Calculated properties

| compound | space group | method | result |
|---|---|---|---|
| monoclinic Cd3InGa2P3Se3 | Cm, monoclinic | PET-OMAD-S (machine-learned potential) | isotropic shear modulus μ (Hill approximation) 26.50 GPa; polycrystalline Young's modulus (Hill) 69.43 GPa; maximum zone-centre vibrational frequency of the computational cell 340.0 cm^-1; alloy formation enthalpy from the R3m parent compounds CdInPSe and CdGaPSe -2.646 meV atom⁻¹; Poisson's ratio (Voigt–Reuss–Hill average) 0.310; vL (polycrystal) 4.310 km s⁻¹ |
| trigonal CaSn2 | P-3m1, trigonal | LDA | isotropic shear modulus μ (Hill approximation) 18.47 GPa; polycrystalline Young's modulus (Hill) 48.55 GPa; elastic constant C11 83.83 GPa; elastic constant C12 39.20 GPa; elastic constant C13 29.49 GPa; elastic constant C33 48.16 GPa |